Simulation summary

crystal, symmetry, theory, remark, highest-frequency Γ mode without LO–TO splitting [cm-1]
TiTa2CoAl8, Pmm2, PET-OMat-S (machine-learned potential), without LO-TO splitting, 384